DFT results

| Compound | Symmetry | System | Method | Remark | Result |
|---|---|---|---|---|---|
| SiC | P6₃mc, no. 186 | vacancy on the C sublattice at the Si core of the vacancy-type Frank partial, 4H polytype, Burgers vector 1/4[0001], line along ⟨11-20⟩, fault plane (0001), lowest core structure found, one defect per 12.3 Å of line | dielectric-dependent r²SCAN hybrid on r²SCAN geometries | the same calculation in r2SCAN missed its lab check in Si; may include the metastable core's own relaxation | segregation energy from the bulk (charge state +2) to the dislocation core (charge state 0), Fermi level at mid-gap, sign chosen so that positive means attraction 2.90 eV |
| Si | Fd3̄m, no. 227 | thallium replacing silicon at the Frank partial dislocation bordering an inserted extra plane, Burgers vector 1/3⟨111⟩, line along ⟨110⟩, fault plane (111), core structure: 5/7 ring, with every atom fourfold, one defect per 15.4 Å of line | r²SCAN | this method missed its lab check | segregation energy from the bulk (charge state -1) to the dislocation core (charge state +1), Fermi level at mid-gap, sign chosen so that positive means attraction 1.17 eV; defect–dislocation binding energy for q = +1, positive for attraction 1.86 eV; defect–dislocation binding energy for q = 0, positive for attraction 1.36 eV; defect–dislocation binding energy for q = -1, positive for attraction 1.04 eV |
| GaAs | F-43m | Cd on Ga's site at the Ga core of the 90° Shockley partial, Burgers vector 1/6⟨112⟩, line along ⟨110⟩, glide plane (111), core structure: glide set, with the double-period reconstruction, one defect per 16.0 Å of line | HSE06 on r²SCAN geometries | the same calculation in r2SCAN missed its lab check in Si; includes the potential of a charged line, which depends on the cell | segregation energy from the bulk (charge state -1) to the dislocation core (charge state +1), Fermi level at mid-gap, sign chosen so that positive means attraction 0.42 eV; defect–dislocation binding energy for q = -1, positive for attraction 0.22 eV |